Calculated properties

DFT-r2SCAN run on silver beryllium zinc phosphide AgBe2Zn2P3 [R-3m] finished: energy of formation = -0.16 eV per atom
vdW-DF-cx run on Ge2Sb2Te3Se2 [P-3m1] finished: energy of formation = -0.15 eV per atom
r2SCAN+rVV10 run on BaMnSbF [P4/nmm] finished: energy of formation = -2.10 eV per atom
DFT-r2SCAN run on ordered Na0.5Li0.5Bi [P4/mmm] finished: energy of formation = -0.39 eV per atom